First-principles data

| Compound | Space group | Method | Theoretical density [g cm⁻³] | Formation energy with respect to competing phases [meV/atom] | Crystal binding energy relative to isolated atoms [eV per atom] | Density of states at the Fermi level [per eV per atom] |
|---|---|---|---|---|---|---|
| LaCmAu2 | Pbcm | r2SCAN | 12.26 | 5 | 4.49 | 0.60 |